{"compound": "Mg1 Se2 Te1 Zn2", "space_group": "Imm2", "method": "N12", "theoretical band-gap energy [eV]": 1.28}